First-principles data

| formula | system | method | remark | shortest bond length Al-O [Å] | longest bond length Al-O [Å] | bond length Al-Cl (to the adsorbate) [Å] |
|---|---|---|---|---|---|---|
| clean a-Al2O3 slab | surface Al atom (bonded to 3 O, and to Cl of the adsorbate; 0.2 Å below the adsorbate-free surface's top heavy atom) beside intact adsorbed SiMe3Cl, at a coverage of 0.90/nm² | r2SCAN+rVV10 | one small patch, and a learned potential made the glass; at best metastable, as a reacted form is lower | 1.68 | 1.79 | 2.43 |